formula	symmetry	system	method	remark	E_surf [J/m2]
Sr4SbBr5	C2/m	(010) surface, 9.2 Å film	r²SCAN+D3(BJ)-ATM+SOC	doubtful: it includes the strain energy of another functional's geometry	0.5
BaMnIrAs2	I-4m2	(100) surface, 5.9 Å film	SevenNet-0 (machine-learned potential)	not the ground state	0.7
BeHg4Te5	Cm	(0 1 0) slab, d_slab = 6.7 Å	PET-MAD-S 1.6 (machine-learned potential)	-	0.2
PbAl2ZrO6	P-3m1	(11-20) slab, d_slab = 3.4 Å	HSE06	-	0.3
VW2GeSi5	Fmm2	(1 0 0) slab, d_slab = 9.0 Å	LDA	doubtful: it includes the strain energy of another functional's geometry	2.5
IrCo4Al5	P4/mmm	(1 1 0) slab, d_slab = 6.1 Å	r²SCAN	-	2.4
half-Heusler HfRuSb	-	(1 1 0) slab, d_slab = 17.7 Å	r²SCAN	-	1.5
EuAl2Ge2	P-3m1	(11-20) surface, 6.3 Å film	HSE06	doubtful: it includes the strain energy of another functional's geometry	0.9
InGa4P4As	Cm	(010) surface, 7.9 Å film	SCAN+rVV10	doubtful: it includes the strain energy of another functional's geometry	0.9
SrCaHgAs2	Cmc21	(100) surface, 8.7 Å film	SG4	doubtful: it includes the strain energy of another functional's geometry	0.9
SrMgGe3	Cmcm	(001) surface, 8.1 Å film	HSEsol	doubtful: it includes the strain energy of another functional's geometry	0.7
Sc6As2S	C2/m	(1 1 0) slab, d_slab = 14.1 Å	r²SCAN	-	1.5